Calculated properties

formula	space group	system	theory	remark	result
hexagonal BN	-	complex formed by O at the N position and O at the N position, at the measured lattice, charge +1, spin 1/2, about Cs symmetry, nucleus: N with 3 B at 1.42 to 1.46 Å, 2.89 Å from the atom with the most spin, mean of 2 alike	r2SCAN on HSE06 geometries	in a test radical the isotropic part was over 25% off the all-electron value	a_iso(¹⁴N) 0.32 MHz; ¹⁴N anisotropic hyperfine constant b (A∥ = a + 2b) -0.13 MHz
wurtzite GaN	P63mc	interstitial Mo, charge +3, spin 3/2, about Cs symmetry, nucleus: N with 4 Ga at 2.02 to 2.07 Å and 1 Mo at 2.19 Å, 2.19 Å from the atom with the most spin, mean of 2 alike	PBEsol on HSE06 geometries	-	a_iso(¹⁴N) 1.64 MHz; ¹⁴N anisotropic hyperfine constant b (A∥ = a + 2b) -0.87 MHz; quadrupolar coupling constant C_Q for nitrogen-14 -0.37 MHz; net spin within the atom's Voronoi cell 0.116 electrons